DFT results

formula & symmetry & case & theory & remark & result & expt. \\
\hline
rhombohedral Zn2AgBa & R-3m & (11-20) surface plane, 4.5 Å slab & optB88-vdW & doubtful: it includes the strain energy of another functional's geometry & surface energy 0.67 J/m² & - \\
CoSb2-type rhodium diphosphide & - & (1 0 0) surface plane, 5.3 Å slab & HSE06 hybrid DFT & - & calculated band gap 0.00 eV & bulk RhP2 (P21/c): optical gap 1.0 eV (300 K, direct, approximate) \\
NiCo2S4 & I41/amd & Fe substituting for Ni, 1 in 4 & MS0 & doubtful: it includes the strain energy of another functional's geometry & substitution energy 0.44 eV & - \\
trigonal SnTaHfSe6 & P3m1 & Nb-on-Ta substitution (Nb_Ta), 1 out of 4 & BEEF-vdW & - & density of states within about 0.4 eV of the Fermi level 0.265 states/eV per atom & - \\
rhombohedral AlZr2N & R-3m & (11-20) surface plane, 4.8 Å slab & GGA-PBEsol & - & surface energy 1.98 J/m² & - \\
orthorhombic MgCaBa3 & Cmcm & (0 1 0) surface plane, 12.1 Å slab & HISS & doubtful: it includes the strain energy of another functional's geometry & surface energy 0.27 J/m² & - \\
trigonal W2Ta2S5Se3 & P3m1 & neutral vacant Se site (Va_Se) (site 3 of 3), cell size N_atoms = 36 & HSE06+D3(BJ) & - & density of states within about 0.4 eV of the Fermi level 0.219 states/eV per atom & - \\
Ba3GeO5 & P-43m & - & GGA-PBEsol & - & calculated widest gap near the Fermi level 2.397 eV; calculated gap between filled and empty levels 2.397 eV & - \\
cubic ordered V3Sn0.5Ge0.5 & Pm-3 & neutral vacant Sn site (Va_Sn), cell size N_atoms = 32 & r²SCAN+rVV10 & - & density of states within about 0.4 eV of the Fermi level 1.278 states/eV per atom & - \\
Nb2CuSe6 & - & two-dimensional structure & HSE06 hybrid DFT & - & density of states within about 0.4 eV of the Fermi level 0.292 states/eV per atom & - \\
hexagonal Co3La3Sb & P6_3/m & (0001) surface plane, 8.5 Å slab & HSE06 hybrid DFT & - & density of states within about 0.2 eV of the Fermi level 0.310 states/eV per atom; spin polarisation near the Fermi level 8.16 %; largest spin moment on one atom 1.432 μB & - \\
monoclinic Cd2MgTe3 & Cc & (0 1 0) surface plane, 6.9 Å slab & HSE06 hybrid DFT & - & calculated smallest direct gap 2.570 eV & - \\
tetragonal Pd8V & I4/mmm & Au-on-Pd substitution (Au_Pd) (next to 10 Pd and 2 V), 1 out of 24 & MACE-MPA-0 (machine-learned potential) & - & substitution energy 0.04 eV & - \\
Sc2SbO2 & I4/mmm & Ge substituting for Sb, 1 in 5 & GGA-PBEsol & - & substitution energy 0.78 eV & - \\
orthorhombic AlInZnZr & Pmmm & - & GGA-PBEsol & - & density of states within about 0.4 eV of the Fermi level 0.278 states/eV per atom & - \\
hexagonal AlCu2Ca & P6_3/mmc & - & r²SCAN+D3(BJ)-ATM & - & calculated band gap 0.00 eV & - \\
rhombohedral Zn4BeS3Te2 & R3m & (11-20) surface plane, 7.9 Å slab & EV93 & - & calculated band gap 2.25 eV & - \\
PtInGa & F-43m & - & N12 & - & energy of mixing from PtIn2 and PtGa2 in the Fm-3m structure 52.91 meV/atom & - \\
rhombohedral Mo2V3 & R-3m & - & PET-MAD-S 1.6 (machine-learned potential) & - & shear modulus (Hill average) 67.79 GPa; Young's modulus (Hill average) 180.3 GPa; elastic constant C11 258.5 GPa; elastic constant C12 127.5 GPa; elastic constant C13 138.1 GPa; elastic constant C33 265.2 GPa & - \\
HfCoAl2 & Cmcm & (001) surface, 6.6 Å film & mBEEF & - & density of states within about 0.2 eV of the Fermi level 0.699 states/eV per atom & - \\
tetragonal W4Ta & I4/m & neutral W-on-Ta antisite (W_Ta), 25-atom cell, Ta-rich growth conditions & GGA-PBEsol & - & formation energy 0.41 eV & - \\
tetragonal GaInZn2Sr & I4mm & neutral vacant Zn site (Va_Zn), cell size N_atoms = 25 & SOGGA & - & density of states within about 0.4 eV of the Fermi level 0.416 states/eV per atom & - \\
monoclinic Pt2BaAsSb & P2_1/m & - & r2SCAN meta-GGA & doubtful & density of states within about 0.2 eV of the Fermi level 0.457 states/eV per atom & - \\
orthorhombic BiCu3S4 & Pmn2_1 & (1 1 0) surface plane, 9.9 Å slab & BEEF-vdW & - & work function 5.16 eV & - \\
monoclinic Nb2ZrMgO8 & P2 & Y-on-Zr substitution (Y_Zr), 1 out of 4 & Hartree-Fock & doubtful: the cell isn't fully relaxed & net spin moment of the cell 1 μB; largest spin moment on one atom 0.575 μB & - \\
In5Se6 & C2/m & Cd substituting for In (site 2 of 3), 1 in 15 & HSE06 hybrid DFT & - & density of states within about 0.4 eV of the Fermi level 0.196 states/eV per atom & - \\
monoclinic Cr2Nb2Ti3 & C2/m & - & r2SCAN meta-GGA & - & volume 15.5 Å³ per atom & - \\
tetragonal V2MgO4 & I4_1/amd & Mn-on-vanadium substitution (Mn_V), 1 out of 8 & r2SCAN meta-GGA & not the ground state & lattice constant a 5.917 Å; lattice constant c 8.529 Å; mean distance from the doped site to its 6 nearest neighbours 2.072 Å; change in volume per atom 1.079 % & - \\
rhombohedral lithium indium selenide & R-3m & - & HSEsol & - & calculated smallest direct gap 1.803 eV & LiInSe2 (Pna21): band gap 2.86 eV \\
damiaoite (In2Pt) & - & (3 1 1) surface plane, 9.6 Å slab & GGA-PBEsol & - & surface energy 1.25 J/m² & - \\
cubic calcium hexafluorotitanate & Fm-3m & (1 1 0) surface plane, 11.6 Å slab & BEEF-vdW & doubtful: it includes the strain energy of another functional's geometry & surface energy 0.53 J/m² & - \\
orthorhombic CdPb2Te3 & Immm & (0 0 1) surface plane, 19.9 Å slab & GGA-PBEsol & - & calculated band gap 0.16 eV & - \\